Simulation summary

crystal; space group; theory; ΔE_C* (MLFF energy and relaxation, not DFT-relaxed) [eV]
(010)-oriented Mg₅N₃ surface; Cmcm, #63; learned potential, on a structure that it relaxed and DFT didn't; 2.63